DFT results

[rev-vdW-DF2] (100) face of molybdenum with one hydrogen atom incorporated substitutionally in its first atomic layer, H at the side of the vacancy, vacancy formation included (remark: this method missed its lab check on pure metals; metastable, as the impurity lies lower away from the site): substitution energy E_sub, H on Mo site, μ_H = ½ μ(H2, gas), μ_Mo = μ(bulk Mo) = -0.09 eV, energy of the impurity at this site relative to the same kind of site 4.6 Å deep (negative means more stable here) = -3.00 eV
[r²SCAN] Al2Sc (Fd-3m) (remark: not checked against measurements): area-normalised bulk conductance in the ballistic limit ([011] direction, 300 K) = 0.544 ×10¹⁵ S/m²
[PBE0-D3(BJ)/SMD//B3LYP-D4] H2PO4⁻-promoted Si–O bond hydrolysis of the SiO2 cluster model Si(OSiH3)3-OH in water, 3 additional explicit water molecules, 1 M etchant, associative mechanism (remark: this method missed its lab check): Gibbs free energy of the fourth transition state (Si-O bond cleavage) relative to the separated reactants at 25 °C = 58.4 kJ/mol, free energy of the product complex with respect to the isolated reactants at 25 °C = 15.8 kJ/mol
[r2SCAN on rescaled PBEsol geometries] Pt (Fm-3m), free-standing (111) nanofilm (thickness 1.13 nm), 5 atomic planes, ordered array of 7.5 H adatoms per nm² on the upper surface, at 300 K, current flow in the [10-1] direction (remark: not checked against measurements): ballistic conductance per unit width G/W = 23.8 G₀/nm, conductance per unit cross-section in the ballistic limit = 1.62 ×10¹⁵ S/m², area-normalized ballistic conductance relative to bulk = 0.797, conductivity relative to bulk at the same constant relaxation time = 0.523, fraction of the adsorbate-free film's ballistic conductance along the same lattice direction = 0.868
[HSE06 ΔSCF on r2SCAN+rVV10 geometries] AlN(0001) surface with three F atoms per four surface Al atoms, surface Al atom (bonded to F and 3 N; 1.7 Å below the adsorbate-free surface's top heavy atom; one of 2 alike) beside reacted GaMe3 (split into C2H6Ga (on Al and F) and CH3 (on Al)), surface coverage 1.00 nm⁻² (remark: its lab check passed, but had no case like this; the slab has an unscreened polarization field; the slab's own field lowers the top's lines by roughly 0.55 eV against the substrate's; other products may be lower): Al 2p3/2 chemical shift referenced to the substrate's own Al 2p3/2 line = -0.52 eV
[harmonic transition-state theory on optB88-vdW//rev-vdW-DF2] reaction Ti(CH3)CpCl2* → TiCpCl2* + CH3* on Al-terminated Al3Ti(110) (remark: the same calculation in rev-vdW-DF2 missed its lab check on barriers): log10 k_f(200 °C) in s⁻¹ = 7.0, log10 k_f(300 °C) in s⁻¹ = 8.3, lg(k_rev/s⁻¹) at 300 °C, site-normalised, unit coverages = 1.5
[r²SCAN] Fe at the coincidence interface of Mo(110) with β-Si3N4(0001), one solute atom per 1.05 nm², matched at 15:2 surface cells, rotated by 19.5°, Si3N4 strained by 3.6% and 1.5% (remark: this method missed its lab check; an idealized interface, with no sites tried inside the Si3N4; the fracture surfaces are metastable; the parted face has a broken bond, near which the guest sits; includes a transfer of charge that parted faces wouldn't have): Rice-Wang change in work of separation per solute atom, solute on the Si3N4 fracture surface (negative if embrittling) = -0.97 eV, areal change in work of separation caused by the solute (negative if embrittling), solute on the Si3N4 fracture surface = -0.15 J/m²
[HSE06 on r2SCAN geometries] amorphous In-Zn-O with In:Zn = 1:2, metal with a share of the trapped electrons at interstitial H (charge -1; with two electrons trapped on metals) (remark: such values missed their lab check; a learned potential made the glass; most sites may ionize in a larger cell; most sites include a lasting rearrangement of the glass; most sites are probably less stable than at charge +1): arithmetic mean of the unsigned ⁶⁷Zn quadrupole couplings C_Q (eQV_zz/h) at 16 such zinc sites = 20.2 MHz, min abs(C_Q) of ⁶⁷Zn over 16 sites where the atom is Zn = 11.5 MHz, maximum magnitude of the ⁶⁷Zn quadrupolar coupling constant C_Q over 16 sites where that atom is Zn = 42.4 MHz, 1σ width of the distribution of zinc-67 quadrupolar coupling (C_Q) magnitudes over 16 Zn sites = 7.3 MHz